crystal & symmetry & system & theory & remark & result \\
\hline
Ga2Ti2O7 & P21/c & holes & HSE06 + SOC & - & thermopower S with 1e+18 carriers/cm³ at 300 K 599 μV/K; thermopower S with 1e+19 carriers/cm³ at 300 K 402 μV/K; thermopower S with 1e+20 carriers/cm³ at 300 K 213 μV/K; thermopower S with 1e+21 carriers/cm³ at 300 K 71 μV/K \\
MgZnSnF$_6$ & P312 & holes in the valence band & r2SCAN + SOC & - & thermopower S with 1e+18 carriers/cm³ at 300 K 579 μV/K; thermopower S with 1e+19 carriers/cm³ at 300 K 382 μV/K; thermopower S with 1e+20 carriers/cm³ at 300 K 194 μV/K; thermopower S with 1e+21 carriers/cm³ at 300 K 65 μV/K \\
C$_2$H$_6$N$_4$NaO$_4$P & C2/c & electron transport & r2SCAN + SOC & - & thermopower S with 1e+18 carriers/cm³ at 300 K -589 μV/K; thermopower S with 1e+19 carriers/cm³ at 300 K -391 μV/K; thermopower S with 1e+20 carriers/cm³ at 300 K -198 μV/K; thermopower S with 1e+21 carriers/cm³ at 300 K -49 μV/K \\
petedunnite (CaZnSi$_2$O$_6$) & - & electron transport & r2SCAN + SOC & - & thermopower S with 1e+18 carriers/cm³ at 300 K -382 μV/K; thermopower S with 1e+19 carriers/cm³ at 300 K -194 μV/K; thermopower S with 1e+20 carriers/cm³ at 300 K -59 μV/K \\
SrCaGeS4 & P21/m & holes & HSE06 + SOC & - & thermopower S with 1e+18 carriers/cm³ at 300 K 533 μV/K; thermopower S with 1e+19 carriers/cm³ at 300 K 338 μV/K; thermopower S with 1e+20 carriers/cm³ at 300 K 166 μV/K; thermopower S with 1e+21 carriers/cm³ at 300 K 47 μV/K \\
C$_4$H$_{14}$O$_6$P$_2$Sn & P2$_1$/c & holes in the valence band & HSE06 + SOC & The holes are so heavy that they may hop rather than move in bands, which the calculation assumes & thermopower S with 1e+18 carriers/cm³ at 300 K 718 μV/K; thermopower S with 1e+19 carriers/cm³ at 300 K 519 μV/K; thermopower S with 1e+20 carriers/cm³ at 300 K 321 μV/K; thermopower S with 1e+21 carriers/cm³ at 300 K 121 μV/K \\
Hf$_3$PN$_6$ & Cmc2$_1$ & holes in the valence band & r2SCAN + SOC & The undoped crystal's own electrons and holes change the coefficient by 10 μV/K or more up to 10²¹ per cm³ at 300 K, up to 10²¹ at 600 K and up to 10²¹ at 900 K, and the second set's often at heavier doping and lower temperature too. Those values, of which some even have their sign reversed, hang on the overlap, and on giving electrons and holes the same relaxation time. r2SCAN can close a real gap. HSE06 gives these bands no gap & thermopower S with 1e+18 carriers/cm³ at 300 K -1 μV/K; thermopower S with 1e+19 carriers/cm³ at 300 K -1 μV/K; thermopower S with 1e+20 carriers/cm³ at 300 K -1 μV/K; thermopower S with 1e+21 carriers/cm³ at 300 K -2 μV/K \\
TmAgSi & P-62m & electron transport & r2SCAN + SOC & The undoped crystal's own electrons and holes change the coefficient by 10 μV/K or more up to 10²⁰ per cm³ at 300 K, up to 10²¹ at 600 K and up to 10²¹ at 900 K, and the second set's often at heavier doping and lower temperature too. Those values hang on the overlap, and on giving electrons and holes the same relaxation time. r2SCAN can close a real gap. In the DFT code and without spin-orbit coupling, HSE06 gives these bands no gap & thermopower S with 1e+18 carriers/cm³ at 300 K -15 μV/K; thermopower S with 1e+19 carriers/cm³ at 300 K -15 μV/K; thermopower S with 1e+20 carriers/cm³ at 300 K -17 μV/K; thermopower S with 1e+21 carriers/cm³ at 300 K -11 μV/K \\
WO$_3$ & P-42$_1$m & electron transport & r2SCAN + SOC & - & thermopower S with 1e+18 carriers/cm³ at 300 K -495 μV/K; thermopower S with 1e+19 carriers/cm³ at 300 K -302 μV/K; thermopower S with 1e+20 carriers/cm³ at 300 K -136 μV/K; thermopower S with 1e+21 carriers/cm³ at 300 K -20 μV/K \\
SrZn$_2$Sb$_2$ & P-3m1 & holes in the valence band & HSE06 + SOC & - & thermopower S with 1e+18 carriers/cm³ at 300 K 233 μV/K; thermopower S with 1e+19 carriers/cm³ at 300 K 172 μV/K; thermopower S with 1e+20 carriers/cm³ at 300 K 51 μV/K \\
C$_6$H$_4$Ag$_2$N$_4$ & P2$_1$/c & electron transport & r2SCAN + SOC & - & thermopower S with 1e+18 carriers/cm³ at 300 K -596 μV/K; thermopower S with 1e+19 carriers/cm³ at 300 K -398 μV/K; thermopower S with 1e+20 carriers/cm³ at 300 K -203 μV/K; thermopower S with 1e+21 carriers/cm³ at 300 K -40 μV/K \\
Sn$_6$SiO$_8$ & P6$_3$mc & electron transport & HSE06 + SOC & - & thermopower S with 1e+18 carriers/cm³ at 300 K -500 μV/K; thermopower S with 1e+19 carriers/cm³ at 300 K -306 μV/K; thermopower S with 1e+20 carriers/cm³ at 300 K -138 μV/K; thermopower S with 1e+21 carriers/cm³ at 300 K -27 μV/K \\
Sr$_4$Zn$_3$F$_{14}$ & P-62m & electron transport & r2SCAN + SOC & - & thermopower S with 1e+18 carriers/cm³ at 300 K -422 μV/K; thermopower S with 1e+19 carriers/cm³ at 300 K -230 μV/K; thermopower S with 1e+20 carriers/cm³ at 300 K -78 μV/K \\
Sc$_2$SiS & R-3m & electron transport & r2SCAN + SOC & The undoped crystal's own electrons and holes change the coefficient by 10 μV/K or more up to 10²¹ per cm³ at 300 K, up to 10²¹ at 600 K and up to 10²¹ at 900 K, and the second set's often at heavier doping and lower temperature too. Those values hang on the overlap, and on giving electrons and holes the same relaxation time. r2SCAN can close a real gap. HSE06 gives these bands no gap & thermopower S with 1e+18 carriers/cm³ at 300 K -5 μV/K; thermopower S with 1e+19 carriers/cm³ at 300 K -5 μV/K; thermopower S with 1e+20 carriers/cm³ at 300 K -5 μV/K; thermopower S with 1e+21 carriers/cm³ at 300 K -7 μV/K \\
triclinic NbS$_3$ & - & electron transport & r2SCAN + SOC & The undoped crystal's own electrons and holes change the coefficient by 10 μV/K or more up to 10¹⁹ per cm³ at 600 K and up to 10²⁰ at 900 K, and the second set's often at heavier doping and lower temperature too. Those values hang on the gap, and on giving electrons and holes the same relaxation time. r2SCAN usually makes a gap too narrow. HSE06 gives these bands a gap of 1.09 eV & thermopower S with 1e+18 carriers/cm³ at 300 K -508 μV/K; thermopower S with 1e+19 carriers/cm³ at 300 K -312 μV/K; thermopower S with 1e+20 carriers/cm³ at 300 K -138 μV/K; thermopower S with 1e+21 carriers/cm³ at 300 K -42 μV/K \\
ZnTa$_2$O$_6$ & Imm2 & holes in the valence band & HSE06 + SOC & - & thermopower S with 1e+18 carriers/cm³ at 300 K 643 μV/K; thermopower S with 1e+19 carriers/cm³ at 300 K 445 μV/K; thermopower S with 1e+20 carriers/cm³ at 300 K 253 μV/K; thermopower S with 1e+21 carriers/cm³ at 300 K 87 μV/K \\
Ba$_3$WO$_6$ & P-1 & holes in the valence band & HSE06 + SOC & - & thermopower S with 1e+18 carriers/cm³ at 300 K 715 μV/K; thermopower S with 1e+19 carriers/cm³ at 300 K 517 μV/K; thermopower S with 1e+20 carriers/cm³ at 300 K 319 μV/K; thermopower S with 1e+21 carriers/cm³ at 300 K 122 μV/K \\
Ca2SnO4 & Cmce & electrons & HSE06 + SOC & - & thermopower S with 1e+18 carriers/cm³ at 300 K -381 μV/K; thermopower S with 1e+19 carriers/cm³ at 300 K -192 μV/K; thermopower S with 1e+20 carriers/cm³ at 300 K -58 μV/K \\
LaAg$_2$BiS$_4$ & P2/m & electron transport & HSE06 + SOC & - & thermopower S with 1e+18 carriers/cm³ at 300 K -454 μV/K; thermopower S with 1e+19 carriers/cm³ at 300 K -261 μV/K; thermopower S with 1e+20 carriers/cm³ at 300 K -110 μV/K; thermopower S with 1e+21 carriers/cm³ at 300 K -21 μV/K \\
Sr$_2$Cu$_2$S$_3$ & C2/m & holes in the valence band & HSE06 + SOC & - & thermopower S with 1e+18 carriers/cm³ at 300 K 498 μV/K; thermopower S with 1e+19 carriers/cm³ at 300 K 306 μV/K; thermopower S with 1e+20 carriers/cm³ at 300 K 160 μV/K; thermopower S with 1e+21 carriers/cm³ at 300 K 82 μV/K \\
Cs$_3$As$_2$Cl$_9$ & P-3m1 & holes in the valence band & r2SCAN + SOC & - & thermopower S with 1e+18 carriers/cm³ at 300 K 527 μV/K; thermopower S with 1e+19 carriers/cm³ at 300 K 330 μV/K; thermopower S with 1e+20 carriers/cm³ at 300 K 146 μV/K; thermopower S with 1e+21 carriers/cm³ at 300 K 32 μV/K \\
MgSb$_2$F$_{12}$ & P-1 & holes in the valence band & r2SCAN + SOC & The holes are so heavy that they may hop rather than move in bands, which the calculation assumes & thermopower S with 1e+18 carriers/cm³ at 300 K 815 μV/K; thermopower S with 1e+19 carriers/cm³ at 300 K 616 μV/K; thermopower S with 1e+20 carriers/cm³ at 300 K 419 μV/K; thermopower S with 1e+21 carriers/cm³ at 300 K 226 μV/K \\
Bi$_4$V$_2$O$_{11}$ & P-1 & electron transport & HSE06 + SOC & - & thermopower S with 1e+18 carriers/cm³ at 300 K -541 μV/K; thermopower S with 1e+19 carriers/cm³ at 300 K -347 μV/K; thermopower S with 1e+20 carriers/cm³ at 300 K -186 μV/K; thermopower S with 1e+21 carriers/cm³ at 300 K -71 μV/K \\
InAlTe$_2$ & I4/mcm & electron transport & r2SCAN + SOC & The undoped crystal's own electrons and holes change the coefficient by 10 μV/K or more up to 10¹⁹ per cm³ at 300 K, up to 10¹⁹ at 600 K and up to 10²⁰ at 900 K, and the second set's often at heavier doping and lower temperature too. Those values, of which some even have their sign reversed, hang on the gap, and on giving electrons and holes the same relaxation time. r2SCAN usually makes a gap too narrow. HSE06 gives these bands a gap of 0.18 eV & thermopower S with 1e+18 carriers/cm³ at 300 K 31 μV/K; thermopower S with 1e+19 carriers/cm³ at 300 K -150 μV/K; thermopower S with 1e+20 carriers/cm³ at 300 K -71 μV/K \\
Y$_2$OS$_2$ & P2$_1$/c & holes in the valence band & HSE06 + SOC & - & thermopower S with 1e+18 carriers/cm³ at 300 K 533 μV/K; thermopower S with 1e+19 carriers/cm³ at 300 K 338 μV/K; thermopower S with 1e+20 carriers/cm³ at 300 K 167 μV/K; thermopower S with 1e+21 carriers/cm³ at 300 K 57 μV/K \\
BiIn2GaS6 & P21/m & electrons & HSE06 + SOC & - & thermopower S with 1e+18 carriers/cm³ at 300 K -503 μV/K; thermopower S with 1e+19 carriers/cm³ at 300 K -308 μV/K; thermopower S with 1e+20 carriers/cm³ at 300 K -131 μV/K; thermopower S with 1e+21 carriers/cm³ at 300 K -45 μV/K \\
SrGa$_4$O$_7$ & Pmn2$_1$ & electron transport & HSE06 + SOC & - & thermopower S with 1e+18 carriers/cm³ at 300 K -363 μV/K; thermopower S with 1e+19 carriers/cm³ at 300 K -177 μV/K; thermopower S with 1e+20 carriers/cm³ at 300 K -51 μV/K \\
NaBaIrH6 & F-43m & holes & HSE06 + SOC & The holes are so heavy that they may hop rather than move in bands, which the calculation assumes & thermopower S with 1e+18 carriers/cm³ at 300 K 810 μV/K; thermopower S with 1e+19 carriers/cm³ at 300 K 612 μV/K; thermopower S with 1e+20 carriers/cm³ at 300 K 414 μV/K; thermopower S with 1e+21 carriers/cm³ at 300 K 215 μV/K \\
NaYTiO$_4$ & Pbcm & electron transport & r2SCAN + SOC & - & thermopower S with 1e+18 carriers/cm³ at 300 K -570 μV/K; thermopower S with 1e+19 carriers/cm³ at 300 K -372 μV/K; thermopower S with 1e+20 carriers/cm³ at 300 K -176 μV/K; thermopower S with 1e+21 carriers/cm³ at 300 K -30 μV/K \\
Ba$_3$CrO$_6$ & Cmc2$_1$ & holes in the valence band & HSE06 + SOC & - & thermopower S with 1e+18 carriers/cm³ at 300 K 695 μV/K; thermopower S with 1e+19 carriers/cm³ at 300 K 496 μV/K; thermopower S with 1e+20 carriers/cm³ at 300 K 296 μV/K; thermopower S with 1e+21 carriers/cm³ at 300 K 79 μV/K \\
Mg2ZnCrN4 & I-42m & electrons & r2SCAN + SOC & The undoped crystal's own electrons and holes change the coefficient by 10 μV/K or more up to 10¹⁸ per cm³ at 900 K, and the second set's often at heavier doping and lower temperature too. Those values hang on the gap, and on giving electrons and holes the same relaxation time. r2SCAN usually makes a gap too narrow. HSE06 gives these bands a gap of 1.91 eV & thermopower S with 1e+18 carriers/cm³ at 300 K -515 μV/K; thermopower S with 1e+19 carriers/cm³ at 300 K -319 μV/K; thermopower S with 1e+20 carriers/cm³ at 300 K -143 μV/K; thermopower S with 1e+21 carriers/cm³ at 300 K -46 μV/K \\
Ga$_4$SnO$_8$ & C2/m & electron transport & r2SCAN + SOC & - & thermopower S with 1e+18 carriers/cm³ at 300 K -330 μV/K; thermopower S with 1e+19 carriers/cm³ at 300 K -149 μV/K; thermopower S with 1e+20 carriers/cm³ at 300 K -40 μV/K \\